First-principles data

V_O + 2 H near the amorphous SiO2/amorphous InGaZnO4 interface, model 2 (3.2 Å into the amorphous InGaZnO4 from interface 1) was studied in hybrid DFT (HSE06) (remark: one site in one model; the passivant doesn't stay bonded at the defect), where its total spin magnetization in charge state +2 equals 0.00 Bohr magnetons.

substitutional Hf on the Te site in freestanding 2H-MoTe2 monolayer was studied in hybrid DFT (HSE06) (remark: such sites, shapes and spins missed their lab check), where its net magnetic moment from spin at q = -1 equals 1 Bohr magnetons, its nearest-neighbour Hf–Mo distance in charge state -1 equals 2.70 Å and its Hf Bader charge, charge state -1 equals 1.38 e.

interstitial hydrogen near the interface between amorphous HfO2 and the underlying amorphous InGaZn4O7 (5.8 Å into the amorphous HfO2 from interface 2, bonded to 1 O at charge +1, bonded to 2 Hf at charge -1) was studied in hybrid DFT (HSE06) (remark: one site in one model), where its total spin magnetization in charge state 0 equals 1 Bohr magnetons, its nearest-neighbour distance of the H atom (H–Hf), q = 0 equals 2.373 Å, its IAO-based partial atomic charge on H at total charge 0 equals 0.03 e and its largest Hirshfeld-projected spin on any one atom, an H atom, charge state 0 equals 0.52 Bohr magnetons.

Within hybrid DFT (HSE06), near-interface oxygen vacancy in a-Al2O3/a-InGaZnO4 (2.4 Å into the amorphous InGaZnO4 from interface 1, at a site bonded to 2 Ga + 1 Zn) (remark: one site in one model) is found to have a total spin magnetization in charge state 0 of 0.00 Bohr magnetons and a minimum Ga-Zn distance across the vacancy (q = 0) of 2.50 Å.

Within hybrid DFT (HSE06), Sn_Ga with added H near the a-HfO2/a-InGaZnO4 interface (6.2 Å into the amorphous InGaZnO4 from interface 1) (remark: one site in one model) is found to have a total spin magnetization in charge state +1 of 1 Bohr magnetons and a largest Hirshfeld-projected spin on any one atom, an Sn atom, charge state +1 of 0.32 Bohr magnetons.

F on S's site beside a vacancy of S across the layer in free-standing monolayer 2H-MoS2 was studied in hybrid DFT (HSE06) (remark: such sites, shapes and spins missed their lab check), where its net magnetic moment from spin at q = +1 equals 0.0 Bohr magnetons, its nearest-neighbour F–Mo distance in charge state +1 equals 2.15 Å, its F Bader charge, charge state +1 equals -0.71 e, its net magnetic moment from spin at q = 0 equals 1 Bohr magnetons, its nearest-neighbour F–Mo distance in charge state 0 equals 2.16 Å and its F Bader charge, charge state 0 equals -0.72 e.

Within hybrid DFT (HSE06), interstitial H near the interface of SiO2 on Si(110) (2.2 Å into the Si from interface 1, bonded to 2 Si at charge +1, bonded to 1 Si at charge -1) (remark: one site in one model) is found to have a total spin magnetization in charge state +1 of 0.00 Bohr magnetons, a nearest-neighbour distance of the H atom (H–Si), q = +1 of 1.598 Å and an IAO-based partial atomic charge on H at total charge +1 of -0.15 e.

Within hybrid DFT (HSE06), a Si vacancy near the interface of HfO2/SiO2 on Si0.75Ge0.25(001) strained to Si (7.3 Å into the Si0.75Ge0.25 from interface 1, the upper (001) face of Si0.75Ge0.25 against SiO2, at a site bonded to 2 Ge + 2 Si) (remark: one site in one model) is found to have a total spin magnetization in charge state 0 of 2 Bohr magnetons, a minimum Si-Ge distance across the vacancy (q = 0) of 3.03 Å and a largest Hirshfeld-projected spin on any one atom, an Si atom, charge state 0 of 0.49 Bohr magnetons.

Within hybrid DFT (HSE06), V_O near the interfaces of a HfO2/SiO2 bilayer on Si(110) (2.9 Å into the amorphous HfO2 from interface 2, the first interface of SiO2 with HfO2, at a site bonded to 4 Hf) (remark: one site in one model; the defect moves or rebonds away from this site) is found to have a total spin magnetization in charge state +2 of 0.00 Bohr magnetons and a smallest Hf-Hf interatomic distance across the vacant site (charge state +2) of 3.25 Å.

defect complex of an oxygen vacancy and an added chlorine atom near the a-HfO2/a-InGa3Zn2O8 heterointerface (0.7 Å into the amorphous InGa3Zn2O8 from interface 1) was studied in hybrid DFT (HSE06) (remark: one site in one model), where its total spin magnetization in charge state +1 equals 0.00 Bohr magnetons, its nearest-neighbour distance of the Cl atom (Cl–Zn), q = +1 equals 2.266 Å and its IAO-based partial atomic charge on Cl at total charge +1 equals -0.40 e.

Within hybrid DFT (HSE06), near-interface oxygen vacancy in a-Al2O3/a-InGaZn4O7 (3.8 Å into the amorphous InGaZn4O7 from interface 2, at a site bonded to 1 Ga + 1 In + 1 Zn) (remark: one site in one model) is found to have a total spin magnetization in charge state 0 of 0.00 Bohr magnetons and a minimum Ga-In distance across the vacancy (q = 0) of 2.87 Å.

C on Si's site near the interface of SiO2 on the polar faces of 4H-SiC (0.8 Å into the 4H-SiC from interface 1, the Si face, (0001), of 4H-SiC against SiO2, at a site bonded to 3 C + 1 O) was studied in hybrid DFT (HSE06) (remark: one site in one model), where its total spin magnetization in charge state -2 equals 0.00 Bohr magnetons, its nearest-neighbor distance of the C atom, to C, charge state -2 equals 1.601 Å and its IAO-based partial atomic charge on C at total charge -2 equals -0.28 e.

Cl on Se's site in free-standing monolayer 1T-PtSe2 was studied in hybrid DFT (HSE06) (remark: the spin is unsure; may be a broken-symmetry spin state; such sites, shapes and spins missed their lab check), where its net magnetic moment from spin at q = -1 equals 0.0 Bohr magnetons.

a Ge dangling bond (backed by two Ge and one O) with added Cl near the interface of HfO2 on Ge(001) (0.3 Å into the Ge from interface 2, the lower (001) face of Ge against HfO2) was studied in hybrid DFT (HSE06) (remark: one site in one model), where its total spin magnetization in charge state 0 equals 0.00 Bohr magnetons, its nearest-neighbour distance of the Cl atom (Cl–Ge), q = 0 equals 2.11 Å and its IAO-based partial atomic charge on Cl at total charge 0 equals -0.16 e.

Within hybrid DFT (HSE06), interstitial hydrogen near the interface between amorphous HfO2 and the underlying amorphous SiO2 (0.7 Å into the amorphous SiO2 from interface 2, bonded to 1 O at charge +1, bonded to 1 Hf at charge -1) (remark: one site in one model; its depth differs with its charge) is found to have a total spin magnetization in charge state +1 of 0.00 Bohr magnetons, a nearest-neighbour distance of the H atom (H–O), q = +1 of 0.967 Å and an IAO-based partial atomic charge on H at total charge +1 of 0.40 e.

an O vacancy near the interface of amorphous Al2O3 on amorphous In3GaZn2O8 (2.6 Å into the amorphous In3GaZn2O8 from interface 1, at a site bonded to 3 In + 1 Zn) was studied in hybrid DFT (HSE06) (remark: one site in one model), where its total spin magnetization in charge state 0 equals 0.00 Bohr magnetons and its smallest In-In interatomic distance across the vacant site (charge state 0) equals 2.88 Å.